{"formula": "YMn2Si2C", "sg": "#123", "xc": "DFT (r2SCAN)", "E_f [eV atom⁻¹]": -0.46}
{"formula": "Y8NiAl3", "sg": "#186", "xc": "DFT (r2SCAN)", "E_f [eV atom⁻¹]": -0.33}
{"formula": "Y4PdCu3", "sg": "#25", "xc": "DFT (r2SCAN)", "E_f [eV atom⁻¹]": -0.41}
{"formula": "K3MnBrF6", "sg": "#127", "xc": "r2SCAN+U", "E_f [eV atom⁻¹]": -2.71}
{"formula": "Tl2UI2Br4", "sg": "C2/m", "xc": "r2SCAN+U", "E_f [eV atom⁻¹]": -1.23}
{"formula": "Ti4Nb2Ge3N3", "sg": "#15", "xc": "DFT (r2SCAN)", "E_f [eV atom⁻¹]": -1.12}
{"formula": "Y3Pt3InSn2", "sg": "Amm2", "xc": "DFT (r2SCAN)", "E_f [eV atom⁻¹]": -1.17}
{"formula": "CrIr2Pd", "sg": "#166", "xc": "DFT (r2SCAN)", "E_f [eV atom⁻¹]": -0.11}
{"formula": "Ba4AuN", "sg": "#63", "xc": "DFT (r2SCAN)", "E_f [eV atom⁻¹]": -0.55}
{"formula": "Sr2PdCmO6", "sg": "#14", "xc": "DFT (r2SCAN)", "E_f [eV atom⁻¹]": -2.33}
{"formula": "Sr2AgGe", "sg": "#11", "xc": "DFT (r2SCAN)", "E_f [eV atom⁻¹]": -0.48}
{"formula": "Rb2VOF5", "sg": "I4mm", "xc": "DFT (r2SCAN)", "E_f [eV atom⁻¹]": -3.06}
{"formula": "Y12Cu6Sn", "sg": "#204", "xc": "DFT (r2SCAN)", "E_f [eV atom⁻¹]": -0.26}
{"formula": "AsSeCl", "sg": "#14", "xc": "r2SCAN+rVV10", "E_f [eV atom⁻¹]": -0.46}
{"formula": "Zr4Co7Ge6", "sg": "#229", "xc": "DFT (r2SCAN)", "E_f [eV atom⁻¹]": -0.54}
{"formula": "Rb2Li2CoO4", "sg": "P-1", "xc": "r2SCAN+U", "E_f [eV atom⁻¹]": -1.62}
{"formula": "CsRbCoCl4", "sg": "#11", "xc": "r2SCAN+U+rVV10", "E_f [eV atom⁻¹]": -1.79}
{"formula": "Rb3YSb2O6", "sg": "#164", "xc": "DFT (r2SCAN)", "E_f [eV atom⁻¹]": -2.16}
{"formula": "Rb2TiCl5F", "sg": "#107", "xc": "r2SCAN+rVV10", "E_f [eV atom⁻¹]": -2.41}
{"formula": "Y2Zr2O5Se2", "sg": "#139", "xc": "DFT (r2SCAN)", "E_f [eV atom⁻¹]": -3.27}
{"formula": "Ba3Ca3Mo2N8", "sg": "P212121", "xc": "DFT (r2SCAN)", "E_f [eV atom⁻¹]": -1.16}
{"formula": "Pd7Sb3", "sg": "#12", "xc": "DFT (r2SCAN)", "E_f [eV atom⁻¹]": -0.37}
{"formula": "C20H24CdCl2N8", "sg": "#2", "xc": "r2SCAN+rVV10", "E_f [eV atom⁻¹]": -0.14}
{"formula": "KCuCrSe3", "sg": "#11", "xc": "DFT (r2SCAN)", "E_f [eV atom⁻¹]": -0.83}